First-principles data

harmonic transition-state theory on optB88-vdW//rev-vdW-DF2 run on SiFCH₃* → CH₃* + SiF* on Si-terminated tetragonal WSi₂(112) (remark: the same calculation in rev-vdW-DF2 missed its lab check on barriers; the surface itself rearranges) finished: log10 of the backward rate constant in s⁻¹ (300 °C, per site at unit coverages) = 1.0
harmonic transition-state theory on RPBE//rev-vdW-DF2 run on surface reaction N₂(ad) → 2 N(ad) on Ru(0001) with coadsorbed NH (9.8 nm⁻²), 1.02 nm² surface supercell (remark: the barrier may be too high, as the path starts above the reactants' lowest state; the layer rearranges into a higher form than its reference, and a lower one may exist) finished: log10 of the backward rate constant in s⁻¹ (300 °C, per site at unit coverages) = -3.2, log10 of the reaction probability per collision from the gas (300 °C, if the layer doesn't block it) = -30.5
harmonic transition-state theory on rev-vdW-DF2 run on reaction Mo(PhEt)2* → Mo(cyclo[C(CHCH3)CHCHCHCHCH])(PhEt)* + H* on Mo(110) precovered with 9.1 O per nm², 1.75 nm² cell, PhEt: ethylbenzene (remark: this method missed its lab check on clean surfaces' barriers) finished: log10 of the backward rate constant in s⁻¹ (300 °C, per site at unit coverages) = -7.1
harmonic transition-state theory on optB88-vdW//rev-vdW-DF2 run on CHCHC* → CHC* + CH* on Si-terminated tetragonal MoSi₂(112) (remark: the same calculation in rev-vdW-DF2 missed its lab check on barriers; the surface itself rearranges; a much lower path may exist) finished: log10 of the backward rate constant in s⁻¹ (300 °C, per site at unit coverages) = -7.0
harmonic transition-state theory on r2SCAN+rVV10//rev-vdW-DF2 run on reaction TiCpCl3* + H* → TiCpCl2* + HCl* on Si-terminated C49-TiSi2(021) (axes a < c < b) (remark: the same calculation in rev-vdW-DF2 missed its lab check on barriers; the surface itself rearranges; only an estimate, as no saddle converged) finished: log10 of the backward rate constant in s⁻¹ (300 °C, per site at unit coverages) = 2.5
harmonic transition-state theory on optB88-vdW//rev-vdW-DF2 run on SiI transfer from adsorbed cyclo[C(CH₂CH₃)(SiI)CHCHCHCH] to the Si-terminated IrSi(011) surface (axes b < a < c) to leave adsorbed EtCp (remark: the same calculation in rev-vdW-DF2 missed its lab check on barriers; an adsorbate has partly split) finished: log10 of the backward rate constant in s⁻¹ (300 °C, per site at unit coverages) = 4.0
harmonic transition-state theory on optB88-vdW//rev-vdW-DF2 run on cleavage of the bond to H in SiH₃N(C(CH₃)(NCH(CH₃)₂))(CH(CH₃)₂)* yielding SiH₂N(C(CH₃)(NCH(CH₃)₂))(CH(CH₃)₂)* and one H adatom on the Ni-terminated δ-Ni₂Si(100) slab (bulk axes b < a < c) (remark: the same calculation in rev-vdW-DF2 missed its lab check on barriers; it probably has a faster way to split) finished: log10 of the backward rate constant in s⁻¹ (300 °C, per site at unit coverages) = 11.0, log10 of the reaction probability per collision from the gas (300 °C) = 0.0
harmonic transition-state theory on r2SCAN+rVV10//rev-vdW-DF2 run on elementary step SiHI₂* + * → SiHI* + I* on TaSi₂(10-12) with Si termination (remark: the same calculation in rev-vdW-DF2 missed its lab check on barriers; the surface itself rearranges; no saddle, as the path falls straight to the products) finished: log10 of the backward rate constant in s⁻¹ (300 °C, per site at unit coverages) = 3.8
harmonic transition-state theory on r2SCAN+rVV10//rev-vdW-DF2 run on Mo(NH₂)* → Mo(NH)* + H* on the Mo/N-terminated β-Mo₂N(001) surface (remark: the same calculation in rev-vdW-DF2 missed its lab check on barriers; the program warned about an electronic state) finished: log10 of the backward rate constant in s⁻¹ (300 °C, per site at unit coverages) = 2.3
harmonic transition-state theory on RPBE//rev-vdW-DF2 run on *CH₃C(CH)CH₃ → *CH₃C(C)CH₃ + *H on the Al/Co-terminated CoAl(110) facet finished: log10 of the backward rate constant in s⁻¹ (300 °C, per site at unit coverages) = 5.2
harmonic transition-state theory on r2SCAN+rVV10//rev-vdW-DF2 run on reaction Al(hfac)(CH3)2* → Al(CH3)2* + hfac* on Al-terminated θ-CuAl2(001), hfac: hexafluoroacetylacetonate (remark: the same calculation in rev-vdW-DF2 missed its lab check on barriers; the surface itself rearranges) finished: log10 of the backward rate constant in s⁻¹ (300 °C, per site at unit coverages) = 9.8
harmonic transition-state theory on rev-vdW-DF2 run on loss of one H atom from adsorbed NH₃ to the Rh(111) surface, leaving NH₂* and H*, at a nitrogen precoverage of 6.0 atoms per nm², 1.01 nm² surface supercell (remark: this method missed its lab check on clean surfaces' barriers; the layer rearranges into a lower form than its reference; the layer has a lower arrangement that the search missed) finished: log10 of the backward rate constant in s⁻¹ (300 °C, per site at unit coverages) = 5.6
harmonic transition-state theory on RPBE//rev-vdW-DF2 run on reaction Ir(MeCp)(chd)* + O* → Ir(cyclo[C(CH2)CHCHCHCH])(chd)* + OH* on Ir(211), chd: 1,3-cyclohexadiene (remark: a pose with a barely broken bond is lower) finished: log10 of the backward rate constant in s⁻¹ (300 °C, per site at unit coverages) = -14.0